First-principles data

At the PET-MAD-S 1.6 (machine-learned potential) level, diamond-cubic germanium [Fd-3m, #227] shows a bulk modulus of 60 GPa. When Ge (Fd-3m) is measured, the bulk modulus is 77.2 GPa (diamond, 298 K).
At the DFT (PBE) level, rock salt lithium bromide [Fm-3m, #225] shows a bulk modulus of 26 GPa. Measurements on it find a bulk modulus of 23.8 GPa (rocksalt, 293 K).
According to PET-OMAD-S (machine-learned potential), TaSiC<sub>2</sub> [P3m1, #156] has a bulk modulus of 208 GPa.
At the PET-OMat-S (machine-learned potential) level, NbMn [Cmmm, #65] shows a bulk modulus of 155 GPa.
At the PET-OMat-S (machine-learned potential) level, TaNbN2 [Imm2] shows a bulk modulus of 333 GPa.
According to DFT (PBEsol), MgCd<sub>2</sub>ZnTeSe<sub>3</sub> [P1, #1] has a bulk modulus of 50 GPa.
According to PET-OMat-S (machine-learned potential), Au2CuSn3 [P-31m] has a bulk modulus of 73 GPa.
At the PET-MAD-S 1.6 (machine-learned potential) level, W<sub>2</sub>MoSi<sub>6</sub> [C222, #21] shows a bulk modulus of 201 GPa.
At the DFT (PBEsol) level, SrZrO2 [R3m] shows a bulk modulus of 76 GPa.
According to PET-MAD-S 1.6 (machine-learned potential), Re<sub>2</sub>MoO<sub>9</sub> [P-3m1, #164] has a bulk modulus of 234 GPa.
According to PET-OMAD-S (machine-learned potential), Ta3WN4 [P-6m2] has a bulk modulus of 330 GPa.
According to MACE-MPA-0 (machine-learned potential), RuIrCo<sub>3</sub> [I4mm, #107] has a bulk modulus of 242 GPa.